We ran r2SCAN meta-GGA on rhombohedral indium aluminum gallium oxide (In$_{4}$AlGa$_{3}$O$_{12}$) (space group R3) and found that its effective mass of electrons is 0.22 mₑ.

When monoclinic scandium aluminum gallium nitride (Sc$_{3}$AlGa$_{2}$N$_{6}$) (space group C2/m) is calculated with RPBE, the effective mass of electrons is 0.32 mₑ.

We ran DFT-LDA on BaPbSn2F8 (space group C2/m) (remark: doubtful) and found that its effective mass of electrons is 0.98 mₑ.

When cubic Li$_{4}$P$_{3}$SbZn$_{4}$ (space group P$\bar{4}$3m) is calculated with DFT (PBEsol), the effective mass of electrons is 0.12 mₑ.

When Hf2ZrSi3N8 (space group P1) is calculated with DFT (PBEsol), the effective mass of electrons is 1.04 mₑ.

We ran r²SCAN+D3(BJ) on an atomically thin sheet of monoclinic SSe$_{3}$Sn$_{2}$ (space group Cm) (2 layers) (remark: doubtful) and found that its effective mass of electrons is 0.33 mₑ.

When monoclinic lanthanum lutetium yttrium oxide (LaLu$_{2}$YO$_{6}$) (space group Pm) is calculated with DFT-LDA (remark: doubtful), the effective mass of electrons is 0.67 mₑ.

When monoclinic As$_{2}$Ga$_{3}$In$_{3}$P$_{4}$ (space group Cm) is calculated with DFT (PBEsol), the effective mass of electrons is 0.04 mₑ.

We ran PBEsol+D3(BJ) on chalcopyrite ZnGeP2 (space group I-42d) (remark: doubtful) and found that its effective mass of electrons is 0.21 mₑ.

We ran rSCAN on GeSb2Se2Te2 (space group R3m) (remark: doubtful) and found that its effective mass of electrons is 0.18 mₑ.

We ran optB88-vdW on monoclinic Mo$_{3}$S$_{3}$Se$_{7}$W$_{2}$ (space group Cm) (remark: doubtful) and found that its effective mass of electrons is 0.64 mₑ.

We ran DFT-LDA on orthorhombic Cd$_{3}$Se$_{2}$Te$_{2}$Zn (space group Cmm2) and found that its effective mass of electrons is 0.05 mₑ.

We ran r²SCAN+rVV10 on MoSeTe (space group P63mc) and found that its effective mass of electrons is 0.52 mₑ.

We ran rVV10 on an atomically thin sheet of monoclinic ClF$_{4}$Ge$_{4}$N (space group Cm) (1 layer) (remark: doubtful) and found that its effective mass of electrons is 2.06 mₑ.

When monoclinic lead hafnium zirconium sulfide (Pb$_{4}$HfZr$_{3}$S$_{12}$) (space group Pm) is calculated with DFT-LDA, the effective mass of electrons is 0.69 mₑ.

We ran DFT (PBE) on monoclinic scandium aluminum indium oxide (Sc$_{2}$AlInO$_{6}$) (space group Cm) and found that its effective mass of electrons is 0.57 mₑ.

We ran r2SCAN meta-GGA on monoclinic gallium indium nitride (Ga$_{3}$InN$_{4}$) (space group Cm) and found that its effective mass of electrons is 0.14 mₑ.

We ran PBE+D3(BJ) on tetragonal potassium strontium arsenide (K$_{5}$Sr$_{2}$As$_{3}$) (space group I4/mmm) and found that its effective mass of electrons is 0.15 mₑ.

We ran DFT (PBE) on monoclinic GeO$_{16}$Si$_{6}$Sn (space group C2/m) and found that its effective mass of electrons is 0.41 mₑ.

When an atomically thin sheet of monoclinic AsPTe$_{3}$ (space group C2/m) (3 layers) is calculated with optB86b-vdW, the effective mass of electrons is 0.08 mₑ.

When Bi2Sb2Se3STe2 (space group Pm) is calculated with PBE+D3(BJ), the effective mass of electrons is 0.15 mₑ.

When orthorhombic BiO$_{4}$Sc$_{3}$Se$_{2}$ (space group Amm2) is calculated with DFT-LDA, the effective mass of electrons is 0.77 mₑ.

When orthorhombic FeSTe (space group Pmn2$_{1}$) is calculated with DFT (PBEsol) (remark: doubtful: the gap is so narrow that the bands may be inverted), the effective mass of electrons is 1.32 mₑ.

When hexagonal gallium(II) sulfide is calculated with PBEsol+D3, the effective mass of electrons is 0.54 mₑ.

When Be2Br3Cl (space group Cm) is calculated with r²SCAN+D3(BJ), the effective mass of electrons is 0.56 mₑ.

When an atomically thin sheet of aluminum indium gallium selenide (Al$_{2}$InGaSe$_{4}$) is calculated with PBE+D3(BJ), the effective mass of electrons is 0.47 mₑ.

When monoclinic SSe$_{3}$Zr$_{2}$ (space group Cm) is calculated with rev-vdW-DF2 (remark: doubtful), the effective mass of electrons is 0.46 mₑ.

We ran r²SCAN+D3(BJ) on InGa3Al2As6 (space group Pm) and found that its effective mass of electrons is 0.08 mₑ.

When rhombohedral LiNaNbO$_{6}$Ta (space group R3) is calculated with LAK, the effective mass of electrons is 1.29 mₑ.

We ran SCAN on 2H-tungsten telluride and found that its effective mass of electrons is 0.41 mₑ.

We ran DFT (PBE) on rhombohedral As$_{4}$Ga$_{5}$P (space group R3m) and found that its effective mass of electrons is 0.03 mₑ.

When tetragonal Ba$_{2}$Hf$_{4}$O$_{12}$SnSr (space group I4/mmm) is calculated with DFT (PBE), the effective mass of electrons is 0.96 mₑ.